DFT results

Ag$_{5}$BiSeS$_{3}$ [Cmc2$_{1}$]
functional: r2SCAN+rVV10
cell volume per atom: 21.3 A^3/atom

Sc$_{3}$MgSi [I4/mmm]
functional: r²SCAN
remark: the magnetic order is undecided
largest local moment: 0.17 μ_B
saturation magnetization: 0.09 T
modulus of the electron spin polarization P(E$_{F}$): 15 %

(210)-oriented orthorhombic PbCrO$_{4}$ surface, no spin
functional: r2SCAN+rVV10
surface energy σ: 0.40 J/m^2

WFe$_{2}$P [I$\bar{4}$2m]
functional: r²SCAN
largest local moment: 2.66 μ_B
saturation magnetization: 1.12 T
modulus of the electron spin polarization P(E$_{F}$): 25 %
ferromagnetic stabilization energy relative to the lowest competing magnetic order: 35.7 meV per magnetic atom